Simulation summary

HSE06 predicts that the $\mathrm{Cu_{i}}$ defect in quartz (silica) (No. 154) (charge +2, spin 1/2, about C1 symmetry, nucleus: Si with 4 O at 1.57 to 1.69 Å, 2.76 Å from the atom with the most spin, the lower in isotropic coupling's size of 2 such) (remark: the isotropic part lacks core polarization) has a ²⁹Si a$_{iso}$ of 3.51 MHz and an anisotropic HF interaction constant b for ²⁹Si (defined by A∥ = a + 2b) of -0.51 MHz.